Simulation summary

Calculations on the reaction [C5H9O2]* + MoO2Cl2 → Cl* + [C5H9O2]MoO2Cl at a full inhibitor layer of pivalic acid (bound by tBuCOOH + OH* → C5H9O2* + H2O; 3.6 per nm²), less one molecule per cell, on a-Al$_2$O$_3$ (7.2 OH/nm²) (supercell area of 1.11 nm²) with rev-vdW-DF2//r2SCAN+rVV10 (remark: not checked against measurements; from a constrained structure, not a true saddle; one patch of a glass that a learned potential made; the products lie above the transition state; the slab has a lower form) yield a ΔE$_{TS}$ (vs. separated reactants) of 1.08 eV.
Calculations on the reaction PH3(g) → PH2* + H* (dissociative adsorption) at the two atoms of one dimer (bare Ge and bare Ge) on clean germanium (001) 2×1 surface under an equibiaxial in-plane strain of +1.5% (surface supercell of 2.64 nm²) with transition-state theory on r2SCAN+rVV10 (remark: this method missed its lab check on barriers) yield a decadic logarithm of the rate per available site in 1/s, from the gas phase over the barrier, at 1 Torr and 300 °C of 3.9, a decadic logarithm of the rate per available site in 1/s, from the gas phase over the barrier, at 1 Torr and 400 °C of 3.6, a decadic logarithm of the rate per available site in 1/s, from the gas phase over the barrier, at 1 Torr and 500 °C of 3.5, a common logarithm of the rate constant in s⁻¹ for the adsorbed reactant to cross the barrier at 300 °C of 5.9, a common logarithm of the rate constant in s⁻¹ for the adsorbed reactant to cross the barrier at 400 °C of 6.8 and a common logarithm of the rate constant in s⁻¹ for the adsorbed reactant to cross the barrier at 500 °C of 7.6.
Calculations on a C atom (in C6H17HfN2O2; bonded to 3 H and N; one of 2 alike) of the adsorbed product of the step O-Hf(NEtMe)3* + H2O2 → O-Hf(NEtMe)2(OOH)* + HNEtMe (earlier: Hf(NEtMe)4 binds at O-H and loses NEtMe as HNEtMe) on OH-terminated α-cristobalite SiO$_2$(101) bearing 4.9 single Si–OH groups per square nanometer (areal coverage of 0.61 per square nanometer) with HSE06 ΔSCF on r2SCAN+rVV10 geometries (remark: its lab check passed, but had no case like this; the product may have lower forms) yield a binding energy E$_b$ of the carbon 1s level with respect to the vacuum level of the surface without adsorbates (calibrated to one measured line) of 290.64 eV.
With scalar-relativistic ωB97M-V, we obtain for an isolated Tc⁰–Os⁰ atom pair (head-on impact, CM-frame energies, lowest electronic state obtained) (remark: not checked against measurements) a distance of closest approach at 300 eV of 0.948 Å, a distance of closest approach at 1000 eV of 0.722 Å and a distance of closest approach at 3000 eV of 0.530 Å.